Al5RuMo2 [#123], neutral ruthenium vacancy (VRu), calculated in a cell of 32 atoms / HSE12s / density of states within about 0.4 eV of the Fermi energy 0.477 states/eV per atom